Calculated properties

Within r²SCAN on HSE06 geometries, a magnesium-for-silicon substitution in 4H-carborundum (P6_3mc) (4H polytype, charge 0, spin 1, on the quasi-cubic site of Si, about Cs symmetry, nucleus: Si with 4 C at 1.85 to 1.90 Å, 3.76 Å from the atom with the most spin, mean of 2 alike) (remark: the isotropic part lacks core polarization) is found to have an isotropic ²⁹Si hyperfine coupling a of 12.1 MHz and an axial ²⁹Si hyperfine coupling b (A∥ = a + 2b) of -0.95 MHz.

Within DD-PBE0 on HSE06 geometries, the boron–gold complex (B_Si–Au_Si) in diamond cubic elemental silicon (Fd-3m) (charge +1, spin 1/2, about C3v symmetry, nucleus: Si with 4 Si at 2.35 to 2.38 Å, 7.92 Å from the atom with the most spin, mean of 3 alike) (remark: sensitive to the k-mesh; rough, as it's sensitive to the k-mesh; the isotropic part lacks core polarization) is found to have an isotropic ²⁹Si hyperfine coupling a of -3.15 MHz and an axial ²⁹Si hyperfine coupling b (A∥ = a + 2b) of -1.27 MHz.

Nitrogen on the silicon site in β-trisilicon tetranitride (charge +2, spin 1/2, about Cs symmetry, nucleus: Si with 4 N at 1.73 to 1.75 Å, 3.35 Å from the atom with the most spin, mean of 2 alike) was studied in hybrid DFT (HSE06) (remark: the isotropic part lacks core polarization), where its isotropic ²⁹Si hyperfine coupling a equals 2.57 MHz and its axial ²⁹Si hyperfine coupling b (A∥ = a + 2b) equals -0.59 MHz.